Calculations on Se substituting for O (4-fold site) in Mg2BiPO6 (Cmcm) (1 in 24) with DFT-r2SCAN yield a substitution energy E$_{sub}$ of 4.7 eV.
Calculations on a Se-on-O substitution in A-site-ordered perovskite CaMn$_{3}$O$_{12}$V$_{4}$ (1/24 substitution) with r2SCAN+rVV10 yield a substitution energy E$_{sub}$ of 5.8 eV.
Calculations on an Ag-on-Hg substitution (site 2 of 3) in Hg$_{3}$Se$_{5}$Zn$_{2}$ (Cm, monoclinic) (1/9 substitution) with optB86b-vdW (remark: doubtful: it includes the strain energy of another functional's geometry) yield a substitution energy E$_{sub}$ of 0.5 eV.
Calculations on a P-on-O substitution (2-fold site) in lithium niobate (Pm, monoclinic) (1/18 substitution) with LAK (remark: doubtful: it includes the strain energy of another functional's geometry) yield a substitution energy E$_{sub}$ of 5.9 eV.
With DFT-HSE06, we obtain for a Sn-on-Si substitution in NSiTi$_{2}$ (P6$_{3}$/mmc, hexagonal) (1/8 substitution) a substitution energy E$_{sub}$ of 1.1 eV.
With DFT-HSE06, we obtain for a Nb-on-Ta substitution in Si$_{2}$TaZr$_{3}$ (Fmm2, orthorhombic) (1/6 substitution) a substitution energy E$_{sub}$ of -0.1 eV.
Calculations on Al substituting for In in delafossite CuInO2 (R-3m) (1 in 7) with DFT-r2SCAN yield a substitution energy E$_{sub}$ of -3.3 eV.
Calculations on Ag substituting for Au (next to 4 Al and 9 Au) in Au7Al5 (C2/m) (1 in 21) with PET-OMAD-S (machine-learned potential) yield a substitution energy E$_{sub}$ of 0.2 eV.
With OFR2, we obtain for Te substituting for P (next to 4 In) in In2Ga5P3Sb4 (Cm) (1 in 9) (remark: doubtful: it includes the strain energy of another functional's geometry) a substitution energy E$_{sub}$ of 0.5 eV.
With SevenNet-l3i5 (machine-learned potential), we obtain for a Sn-on-Bi substitution in BiCsNaTl (R3m, rhombohedral) (1/8 substitution) a substitution energy E$_{sub}$ of 0.7 eV.
With PET-MAD-S 1.6 (machine-learned potential), we obtain for a Sb-on-Sn substitution (5-fold site) in Rh$_{2}$Sn$_{2}$Sr (Cmme, orthorhombic) (1/12 substitution) a substitution energy E$_{sub}$ of -0.3 eV.
With DFT-HSE06, we obtain for Ag substituting for Zn in wurtzite ZnTe (P63mc) (1 in 18) a substitution energy E$_{sub}$ of 1.7 eV.
With DFT-HSE06, we obtain for a W-on-Mo substitution in Mo$_{2}$S$_{7}$Sn$_{2}$Te (Cm, monoclinic) (1/6 substitution) a substitution energy E$_{sub}$ of 0.1 eV.
Calculations on Pb substituting for In (next to 2 Ca, 8 In and 2 Rh) in CaRhIn4 (Pmma) (1 in 16) with r2SCAN+rVV10+SOC (remark: doubtful: it includes the strain energy of another functional's geometry) yield a substitution energy E$_{sub}$ of 0.5 eV.
Calculations on a Ge-on-Ti substitution in NiAs-type titanium monoselenide (P6$_{3}$/mmc, hexagonal) (1/18 substitution) with DFT-HSE06 yield a substitution energy E$_{sub}$ of 3.8 eV.
Calculations on a Sn-on-Al substitution (site 3 of 4) in Al$_{8}$Ca$_{3}$Y (P3m1, trigonal) (1/24 substitution) with DFT-HSE06 (remark: doubtful: it includes the strain energy of another functional's geometry) yield a substitution energy E$_{sub}$ of -0.1 eV.
With DFT (LDA), we obtain for a Ga-on-B substitution in AlB2-type scandium diboride (P6/mmm, hexagonal) (1/16 substitution) (remark: doubtful: it includes the strain energy of another functional's geometry) a substitution energy E$_{sub}$ of 2.3 eV.
With DFT-PBEsol, we obtain for a Fe-on-Rh substitution in CrRh$_{3}$ (Pm$\bar{3}$m, cubic) (1/24 substitution) (remark: doubtful: two programs disagree under PBEsol) a substitution energy E$_{sub}$ of 0.2 eV.
With DFT-HSE06, we obtain for a Ge-on-Nb substitution in tetragonal potassium niobate (1/8 substitution) (remark: doubtful: it includes the strain energy of another functional's geometry) a substitution energy E$_{sub}$ of 7.6 eV.
Calculations on a N-on-S substitution (next to 1 Ti) in S$_{6}$Se$_{4}$Sn$_{3}$Ti$_{2}$ (P$\bar{1}$, triclinic) (1/12 substitution) with rVV10 yield a substitution energy E$_{sub}$ of 1.9 eV.
With DFT-PBEsol, we obtain for a Sn-on-Al substitution (5-fold site) in Al$_{3}$Ba$_{2}$In$_{5}$ (C222, orthorhombic) (1/9 substitution) a substitution energy E$_{sub}$ of -0.1 eV.
Calculations on an Al-on-Hg substitution (site 3 of 3) in Cd$_{4}$Hg$_{3}$MgS$_{8}$ (P3m1, trigonal) (1/9 substitution) with DFT-PBEsol yield a substitution energy E$_{sub}$ of -1.5 eV.
With DFT-HSE06, we obtain for Bi substituting for Te (site 1 of 2) in SrCa5Te6 (C2/m) (1 in 18) (remark: doubtful: a missing or small moment may come from starting with too little spin, or none) a substitution energy E$_{sub}$ of 3.2 eV.
With OFR2, we obtain for a Si-on-O substitution (site 1 of 2) in trirutile O$_{6}$Ta$_{2}$V (1/24 substitution) (remark: not the ground state; doubtful: it includes the strain energy of another functional's geometry) a substitution energy E$_{sub}$ of 8.1 eV.